LaSnO in P4/nmm by r²SCAN+rVV10 (remark: without scattering by electrons; metallic, and in good metals electrons carry most of the heat; the lattice part leaves out scattering by electrons, so may be too high) => electronic thermal conductivity at 300 K from the Wiedemann–Franz law (r2SCAN) 16.00 W/(m·K), lattice thermal conductivity along the a axis at 300 K from the Boltzmann transport equation with r2SCAN 4.20 W/(m·K), r2SCAN lattice thermal conductivity κL in the b direction at 300 K from the phonon Boltzmann equation 4.20 W/(m·K), phonon thermal conductivity along the c axis at 300 K from r2SCAN Boltzmann transport calculations 1.00 W/(m·K), directionally averaged lattice thermal conductivity κl at 300 K for a monoisotopic composition (Peierls–Boltzmann equation, r2SCAN) 3.14 W/(m·K), highest principal lattice thermal conductivity (LTC) at 300 K from an r2SCAN phonon BTE calculation 4.20 W/(m·K)
HfTiInN in P3̄m1 by Boltzmann equation in r²SCAN (remark: without scattering by electrons; metallic, and in good metals electrons carry most of the heat; the lattice part leaves out scattering by electrons, so may be too high) => electronic thermal conductivity at 300 K from the Wiedemann–Franz law (r2SCAN) 21.00 W/(m·K), κL,max/κL,min (r2SCAN, 300 K) 4.12, minimum over directions of the r2SCAN lattice thermal conductivity (LTC) at 300 K 4.57 W/(m·K), r2SCAN BTE lattice thermal conductivity at 300 K, averaged over x, y and z 14.06 W/(m·K)
Sc₂SiTe in R3̄m by Boltzmann equation in the hybrid HSE06 (remark: without scattering by electrons; metallic, and in good metals electrons carry most of the heat; the lattice part leaves out scattering by electrons, so may be too high) => electronic thermal conductivity at 300 K from the Wiedemann–Franz law (r2SCAN) 34.00 W/(m·K), ratio of largest to smallest principal lattice thermal conductivity at 300 K from the phonon Boltzmann equation at the HSE06 level 1.02, HSE06-BTE phonon thermal conductivity at 300 K, minimised over all directions 8.16 W/(m·K), κl,avg (HSE06, T = 300 K) 8.24 W/(m·K)
Sc2SiS in Cmcm by Boltzmann equation in the hybrid HSE06 (remark: without scattering by electrons; metallic, and in good metals electrons carry most of the heat; the lattice part leaves out scattering by electrons, so may be too high) => electronic thermal conductivity at 300 K from the Wiedemann–Franz law (r2SCAN) 19.00 W/(m·K), ratio of largest to smallest principal lattice thermal conductivity at 300 K from the phonon Boltzmann equation at the HSE06 level 2.39, HSE06-BTE phonon thermal conductivity at 300 K, minimised over all directions 8.94 W/(m·K), κl,avg (HSE06, T = 300 K) 16.61 W/(m·K)
Cu₃BS₄ in I4̄2m by r²SCAN+rVV10 (remark: without scattering by electrons; metallic, and in good metals electrons carry most of the heat; the lattice part leaves out scattering by electrons, so may be too high) => electronic thermal conductivity at 300 K from the Wiedemann–Franz law (r2SCAN) 23.00 W/(m·K), lattice thermal conductivity along the a axis at 300 K from the Boltzmann transport equation with r2SCAN 11.44 W/(m·K), r2SCAN lattice thermal conductivity κL in the b direction at 300 K from the phonon Boltzmann equation 11.44 W/(m·K), phonon thermal conductivity along the c axis at 300 K from r2SCAN Boltzmann transport calculations 11.31 W/(m·K), directionally averaged lattice thermal conductivity κl at 300 K for a monoisotopic composition (Peierls–Boltzmann equation, r2SCAN) 11.58 W/(m·K), highest principal lattice thermal conductivity (LTC) at 300 K from an r2SCAN phonon BTE calculation 11.44 W/(m·K)
ZrTe₄ in P4/mcc by r²SCAN+rVV10 (remark: without scattering by electrons; metallic, and in good metals electrons carry most of the heat; the lattice part leaves out scattering by electrons, so may be too high) => electronic thermal conductivity at 300 K from the Wiedemann–Franz law (r2SCAN) 8.10 W/(m·K), lattice thermal conductivity along the a axis at 300 K from the Boltzmann transport equation with r2SCAN 3.82 W/(m·K), r2SCAN lattice thermal conductivity κL in the b direction at 300 K from the phonon Boltzmann equation 3.82 W/(m·K), phonon thermal conductivity along the c axis at 300 K from r2SCAN Boltzmann transport calculations 6.18 W/(m·K), directionally averaged lattice thermal conductivity κl at 300 K for a monoisotopic composition (Peierls–Boltzmann equation, r2SCAN) 4.71 W/(m·K), highest principal lattice thermal conductivity (LTC) at 300 K from an r2SCAN phonon BTE calculation 6.18 W/(m·K)
HfTe₄ in P4/mcc by HSE06 (remark: without scattering by electrons; metallic, and in good metals electrons carry most of the heat; the lattice part leaves out scattering by electrons, so may be too high) => electronic thermal conductivity at 300 K from the Wiedemann–Franz law (r2SCAN) 9.30 W/(m·K), κph(300 K) along a from HSE06 Boltzmann transport calculations 2.84 W/(m·K), b-axis lattice thermal conductivity at 300 K (HSE06, phonon BTE) 2.84 W/(m·K), κL along c at 300 K (HSE06, phonon BTE) 4.81 W/(m·K), directionally averaged lattice thermal conductivity κL of the isotopically pure crystal at 300 K from the HSE06 phonon BTE 3.54 W/(m·K), lattice contribution to the thermal conductivity at 300 K, maximum over all directions (Boltzmann transport, HSE06) 4.81 W/(m·K)
Ti₄GaAlN₂ in P6̄m2 by r2SCAN (remark: without scattering by electrons; metallic, and in good metals electrons carry most of the heat; the lattice part leaves out scattering by electrons, so may be too high) => carrier thermal conductivity at 300 K according to the Wiedemann–Franz law 32.00 W/(m·K), lattice thermal conductivity along the a axis at 300 K from the Boltzmann transport equation with r2SCAN 24.72 W/(m·K), r2SCAN lattice thermal conductivity κL in the b direction at 300 K from the phonon Boltzmann equation 24.72 W/(m·K), phonon thermal conductivity along the c axis at 300 K from r2SCAN Boltzmann transport calculations 10.02 W/(m·K), directionally averaged lattice thermal conductivity κl at 300 K for a monoisotopic composition (Peierls–Boltzmann equation, r2SCAN) 21.00 W/(m·K), highest principal lattice thermal conductivity (LTC) at 300 K from an r2SCAN phonon BTE calculation 24.72 W/(m·K)
Hf2AlN MAX phase in P63/mmc by Boltzmann equation in the hybrid HSE06 (remark: without scattering by electrons; metallic, and in good metals electrons carry most of the heat; the lattice part leaves out scattering by electrons, so may be too high) => electronic thermal conductivity at 300 K from the Wiedemann–Franz law (r2SCAN) 40.00 W/(m·K), ratio of largest to smallest principal lattice thermal conductivity at 300 K from the phonon Boltzmann equation at the HSE06 level 1.98, HSE06-BTE phonon thermal conductivity at 300 K, minimised over all directions 16.65 W/(m·K), κl,avg (HSE06, T = 300 K) 27.5 W/(m·K)
CuGeAsTe in R3m by Boltzmann equation in r²SCAN (remark: without scattering by electrons; metallic, and in good metals electrons carry most of the heat; the lattice part leaves out scattering by electrons, so may be too high) => electronic thermal conductivity at 300 K from the Wiedemann–Franz law (r2SCAN) 15.00 W/(m·K), lattice thermal conductivity anisotropy ratio κ_max/κ_min at 300 K (BTE, r2SCAN) 1.06, smallest principal value of the lattice thermal conductivity tensor at 300 K from the Boltzmann transport equation with r²SCAN 12.32 W/(m·K), r2SCAN BTE lattice thermal conductivity at 300 K, averaged over x, y and z 12.77 W/(m·K)
SrHfP₂ in R3̄m by Boltzmann equation in r²SCAN (remark: without scattering by electrons; metallic, and in good metals electrons carry most of the heat; the lattice part leaves out scattering by electrons, so may be too high) => κe at 300 K (Wiedemann–Franz, PBEsol) 23.00 W/(m·K), lattice thermal conductivity anisotropy ratio κ_max/κ_min at 300 K (BTE, r2SCAN) 1.41, smallest principal value of the lattice thermal conductivity tensor at 300 K from the Boltzmann transport equation with r²SCAN 6.01 W/(m·K), average κL (r2SCAN, 300 K) 7.6 W/(m·K)
gadolinium tritelluride in Cmcm by Boltzmann equation in r²SCAN+rVV10 (remark: without scattering by electrons or spins; metallic, and in good metals electrons carry most of the heat; the lattice part leaves out scattering by electrons, so may be too high) => κe at 300 K (Wiedemann–Franz, PBEsol) 56.00 W/(m·K), lattice thermal conductivity anisotropy ratio κ_max/κ_min at 300 K (BTE, r2SCAN) 8.42, smallest principal value of the lattice thermal conductivity tensor at 300 K from the Boltzmann transport equation with r²SCAN 0.60 W/(m·K), mean phonon thermal conductivity κph at 300 K calculated using r2SCAN with van der Waals corrections 3.56 W/(m·K)